monoclinic ordered W<sub>0.625</sub>Mo<sub>0.375</sub> [No. 3], external pressure of 16 GPa by EAM (force field) => cell volume per atom 15.1 Å^3/atom